Calculated properties

| compound | symmetry | system | functional | remark | result |
|---|---|---|---|---|---|
| one oxygen atom introduced into the amorphous Ti60Ni40 structure | - | mean over cells, most stable site half filled in equilibrium with ideal triplet O2 gas | PBEsol on rescaled r²SCAN geometries | not checked against measurements; a learned potential made the glass | log10 of the gas pressure in bar (25 °C) -184.3; log10 of the gas pressure in bar (100 °C) -145.4; log10 of the gas pressure in bar (400 °C) -76.4 |
| gaseous SnMe(OMe)3 | - | name: trimethoxo(methyl)tin | binary-encounter-Bethe (BEB) theory on G0W0 levels//ωB97X-D3(BJ) | not checked against measurements | electron-impact ionization rate coefficient (Maxwellian electrons, kT = 2 eV) 3.9e-16 m³/s; electron-impact ionization rate coefficient (Maxwellian electrons, kT = 3 eV) 3.5e-15 m³/s; electron-impact ionization rate coefficient (Maxwellian electrons, kT = 5 eV) 2.5e-14 m³/s; electron-impact ionization rate coefficient (Maxwellian electrons, kT = 10 eV) 1.4e-13 m³/s |
| 4H-silicon carbide | - | Fe_{Si}, on the hexagonal site of Si, net spin 5 μB at charge -1 and 4 μB at charge -2 | DD-r²SCAN | - | transition level above valence band (-1/-2) 3.12 eV; transition level below conduction band (-1/-2) 0.38 eV |
| bare Pt(111) surface | - | O atom (bonded to C; O-C 1.17 Å; one of 3 alike) of intact adsorbed Mo(CO)6, coverage 0.94 per nm² | RPBE ΔSCF on r²SCAN+rVV10 geometries | its lab check passed, but had no case like this; at best metastable, as a reacted form is lower | core-level O 1s binding energy (from the Fermi level, calibrated to one measured line) 531.28 eV |
| YAG (Y3Al5O12) | Ia-3d | Ce on Y's site, with the pure elements as reservoirs | r²SCAN with HSE06 band edges | not checked against measurements | formation energy with Fermi level in mid gap 0.58 eV; most stable charge with Fermi level in mid gap 1 e |
| adlayer of Cp on Si/Ti-terminated C54-TiSi2(131) (axes a < b < c) | - | 1.84 nm² cell | rev-vdW-DF2 | not checked against measurements; a forced packing, past saturation | mean formation energy per adsorbate (5.4 per nm², against CH4(g) and H2(g)) 5.70 eV |
| Ti-doped Ge (Fd-3m, 3.12 at.% substitutional Ti, 1.4×10²¹ cm⁻³) | - | periodic array of neutral dopants, at the undoped r2SCAN lattice, no spin-orbit coupling, conduction band edge taken at L | TASK on r²SCAN geometries | not checked against measurements | calculated mean energy of the impurity band in the gap (above the valence band edge) 1.06 eV; calculated bottom of the impurity band in the gap (above the valence band edge) 0.84 eV; calculated top of the impurity band in the gap (above the valence band edge) 1.19 eV; filling of the impurity band in the gap 0.0 %; share on Ti of the impurity band in the gap 78 %; share on Ti's neighbors of the impurity band in the gap 4 % |
| a-InGaZnO (In:Ga:Zn = 4:1:1) | - | In atom (bonded to 5 O at 2.07 to 2.21 Å), defect-free, quenched sample 5 | HSE06 on r²SCAN geometries | such values missed their lab check, which had only other elements; a learned potential made the glass | quadrupole coupling C_Q of ¹¹⁵In 250 MHz |
| cadmium telluride (CdTe) | - | Ge_{Cd}, in its lowest form at each charge | r²SCAN | not checked against measurements | relaxation volume (charge +2, Fermi level at the valence band top) 5.1 Å³; relaxation volume (charge +2, Fermi level at the conduction band bottom) 30.6 Å³; slope of the formation energy with tensile biaxial strain in the (001) plane (charge +2, Fermi level at the valence band top) -8 meV/%; slope of the formation energy with tensile strain under uniaxial stress along [110] (charge +2, Fermi level at the valence band top) -4 meV/% |
| rock salt Al0.67Sc0.33N with Zn on 4.17% of the cation sites and O on 4.17% of the anion sites | - | stress-free, one quasi-random Al30Sc16Zn2N46O2 cell | GGA-PBEsol | the same calculation in r2SCAN+rVV10 missed its lab check | energy relative to the wurtzite phase 50.8 meV per formula unit |
| InSb (F-43m) with Mg on 6.25% of the In sites (9.0×10²⁰ cm⁻³) | - | periodic array of neutral dopants, at the undoped r2SCAN+rVV10 lattice, no spin-orbit coupling | LAK on r²SCAN geometries | not checked against measurements | Fermi level below the valence band edge 0.287 eV; Fermi level below the conduction band edge 0.761 eV |
| elementary step SiH3I* → SiH2I* + H* at the Co/Si-terminated (110) surface of CoSi2 | - | - | harmonic transition-state theory on r²SCAN+rVV10//rev-vdW-DF2 | the same calculation in rev-vdW-DF2 missed its lab check on barriers; it probably has a faster way to split | log10 of the forward rate constant in s⁻¹ (200 °C) 13.0; log10 of the forward rate constant in s⁻¹ (300 °C) 13.1; log10 of the forward rate constant in s⁻¹ (400 °C) 13.1; log10 of the backward rate constant in s⁻¹ (300 °C, per site at unit coverages) 11.8; log10 of the reaction probability per collision from the gas (300 °C) 0.0 |
| bare (110) face of GaAs | - | C atom (bonded to 3 H and N; one of 10 alike) of intact adsorbed Ta(NMe2)5, coverage 0.74 per nm² | r²SCAN ΔSCF on r²SCAN+rVV10 geometries | its lab check passed, but had no case like this | core-level C 1s binding energy (from the vacuum level of the adsorbate-free surface, calibrated to one measured line) 290.38 eV |
| perovskite BaZrO3 supercell of 8 formula units with 2 O replaced by N and another 1 O removed | - | lowest arrangement found, stress-free, space group Pm, pseudocubic axes a ≤ b ≤ c, single domain at 0 K and fixed strain | r²SCAN+rVV10 with PBEsol's Born charges and ε∞ | this method missed its lab check; functionals disagree on whether it's polar | mean static permittivity 39.8; static permittivity along a 39.6; static permittivity along b 39.9; static permittivity along c 39.8 |
| SiH3CH3(ad) → SiH2CH3(ad) + H(ad) on Co/Si-terminated CoSi(100) precovered with CH3 at 6.8 × 10¹⁴ cm⁻² | - | 1.17 nm² cell | harmonic transition-state theory on RPBE//rev-vdW-DF2 | the layer rearranges into a higher form than its reference, and a lower one may exist; the reactant is unbound in this method, so this means little | log10 of the forward rate constant in s⁻¹ (200 °C) 12.0; log10 of the forward rate constant in s⁻¹ (300 °C) 12.3; log10 of the forward rate constant in s⁻¹ (400 °C) 12.6 |
| amorphous In-Zn mixed oxide with a molar In-to-Zn ratio of 1:1 | - | O atom (bonded to 2 In and 2 Zn; 2.83 Å from the defect) at an O vacancy holding one H (charge +1; as H on metal; the missing O was bonded to 1 In and 2 Zn; nearest metals Zn at 1.8 Å, Zn at 1.9 Å, In at 2.4 Å, In at 3.4 Å and Zn at 3.5 Å) | r²SCAN | such values missed their lab check; a learned potential made the glass | quadrupole coupling C_Q of ¹⁷O -2.17 MHz; field-gradient asymmetry η 0.75 |